At the MACE-MPA-0 (machine-learned potential) level, monoclinic magnesium ruthenium oxide (MgRuO4) in P2/c shows a V/N of 11.2 Å3/atom.
At the DFT (r2SCAN) level, the V_Pd× defect (4-fold site) in orthorhombic rubidium palladium fluoride (RbPd2F5) in Imma (32-atom cell) shows an average outward displacement of the defect's nearest neighbors of 0.313 Å and a largest atomic shift in the host crystal of 0.776 Å.
At the DFT (r2SCAN) level, tetragonal Ti2NbCN2 in I4/mmm shows a ΔE_f of -1.48 eV/atom.
According to HISS, the V_N× defect in hexagonal hafnium zirconium nitride (HfZrN2) in P-6m2 (48-atom cell) has an electronic density of states near the Fermi level (within about 0.4 eV) of 0.217 states/eV per atom.
According to SOGGA, the V_Al× defect (site 5 of 8) in monoclinic Al8PAs3Sb4 in Pm (32-atom cell) (remark: doubtful) has a net μ_spin per cell of 0.442 μB and a largest local spin magnetic moment μ_spin of 0.068 μB.
At the TPSSh level, CdZnS2 in Pm shows a calculated largest energy gap near the Fermi level of 2.264 eV and a calculated HOMO-LUMO gap of 2.264 eV.
At the DFT (r2SCAN) level, monoclinic CsAsH2 in Cm shows a conduction-band effective mass of 0.72 mₑ.
At the TASK level, a neutral O interstitial in MgZrGe2O7 in C2 (33-atom cell) shows a net μ_spin per cell of 2 μB and a largest local spin magnetic moment μ_spin of 1.268 μB.
At the DFT (r2SCAN) level, the Te_i× defect in monoclinic Ge7S2SeTe4 in Cm (42-atom cell, from the pure elements) (remark: doubtful: it includes the strain energy of another functional's geometry) shows an E_form of 2.61 eV.
According to DFT-PBEsol, tetragonal Ba-Sc-Zn compound BaScZn2 in P4/mmm has a lowest zone-centre optic mode frequency (negative when imaginary) of 74.40 cm^-1.
At the OFR2 level, the Cl_Se defect in orthorhombic TaW3S6Se2 in Pmm2 (1 in 4) (remark: doubtful: it includes the strain energy of another functional's geometry) shows a substitution energy E_sub of -0.69 eV.
At the PBEsol+DMFT level, the Ga_Si× defect in hexagonal iron gallium silicide (Fe3GaSi2) in P6/mmm (36-atom cell) shows a highest long-lived on-site d-electron moment in the paramagnetic (PM) phase of 1.095 μB and a maximum instantaneous local moment of a d shell of 1.947 μB.
According to DFT (LDA), the (11-20) C40 tantalum disilicide surface in P6422 (5.6 Å film) has a WF of 4.23 eV. Measurements on TaSi2 (P6222) find a work function of 4.71 eV (298 K).
According to EAM (force field), the (001) surface of CoAl12 in Im-3 (3.7 Å film) has a surface energy per unit area of 1.33 J/m2.
At the SevenNet-0 (machine-learned potential) level, the In_Zn defect in monoclinic Cu2ZnSiSSe3 in Cm (1 in 4) shows a substitution energy E_sub of 0.50 eV.
At the vdW-DF3-opt1 level, the Ag_Zn× defect in rhombohedral La-Ag-Zn compound LaAg2Zn in R-3m (32-atom cell, from the pure elements) (remark: doubtful: it includes the strain energy of another functional's geometry) shows an E_form of 0.10 eV.
At the PET-MAD-S 1.6 (machine-learned potential) level, orthorhombic Pd-Au-Al compound PdAu2Al6 in Immm shows a V/N of 17.9 Å3/atom.
At the r2SCAN+D4+SOC level, the V_In× defect (site 5 of 7) in monoclinic In7P3AsSb3 in Cm (42-atom cell, from the pure elements) (remark: doubtful: it includes the strain energy of another functional's geometry) shows an E_form of 2.14 eV.
According to DFT (r2SCAN), tetragonal titanium molybdenum antimonide (Ti2MoSb) in P4/mmm has a lattice constant a of 3.444 Å, a c lattice constant of 5.823 Å, a density ρ of 7.537 g/cm^3, a mean nearest-neighbour (NN) spacing of 2.798 Å and a minimum interatomic distance of 2.757 Å.
At the DFT (LDA) level, the V_S× defect (next to 1 Bi and 2 Sb) in a sheet of Bi2Sb2S3Te3 (20-atom cell, from the pure elements) (remark: doubtful: it includes the strain energy of another functional's geometry) shows an E_form of 1.27 eV.
At the hybrid DFT (HSE06) level, the Ir_Co defect in cubic Zr-Ta-Co compound ZrTaCo4 in F-43m (1 in 16) (remark: doubtful: it includes the strain energy of another functional's geometry) shows a substitution energy E_sub of -1.47 eV.
At the r2SCAN+rVV10 level, a sheet of Nb2W2O11 in R-3m (1 layer) shows a cleavage energy E_cl of 0.59 J/m2.
At the r2SCAN+D3(BJ) level, Mo substituting for Ga in chalcopyrite AgGaS2 in I-42d (1 in 10) shows a substitution energy E_sub of 2.13 eV.
According to DFT-PBEsol, a (10-10) film of Sc6Zr2Ag (about 15 Å thick (on the ordered crystal's own axes)) has a WF of 3.69 eV.